DFT results

Bi(0001)–ML SnS2 interface by r2SCAN+rVV10 with HSE06 band edges (remark: this method failed a lab check: a barrier's change between two contacts, against spectra) -> electron barrier 0.193 eV, hole barrier 2.27 eV
Fm-3m Pt(100) on P63/mmc NiSb(10-10), fit 4 by r2SCAN+rVV10 -> work of separation 2.95 J/m², shortest distance across 2.44 Å, contact potential 1.03 eV
zinc-blende BN(110)/cubic AlP(110) junction by r2SCAN+rVV10 -> work of separation 0.572 J/m², shortest distance across 1.99 Å, interface dipole 0.133 eV
NbSe2–ML SnSe interface by r2SCAN+rVV10 with HSE06 band edges (remark: this method failed a lab check: a barrier's change between two contacts, against spectra) -> electron barrier 1.57 eV, hole barrier -0.0216 eV
Ti4GeSi7 in I212121, partner: Ru(0001), face: (1 0 1) by r2SCAN -> work of adhesion to Ru(0001) by r2SCAN 3.74 J/m², wetting ratio with Ru(0001) by r2SCAN 0.664
hexagonal CaTa4O11(10-12) on a cubic GeTe(110) substrate by r2SCAN+rVV10 with HSE06 band edges -> valence offset (film less substrate) -4.12 eV, conduction offset (film less substrate) 0.555 eV
zinc-blende BN(100) on a cubic BaSnO3(100) substrate by r2SCAN+rVV10 with HSE06 band edges -> valence offset (film less substrate) 0.681 eV, conduction offset (film less substrate) 3.89 eV
cubic LuMg(110) contact on orthorhombic V2MoO8(010) by r2SCAN+rVV10 with HSE06 band edges (remark: this method failed a lab check: a barrier's change between two metals on one substrate) -> electron barrier -0.179 eV, hole barrier 2.13 eV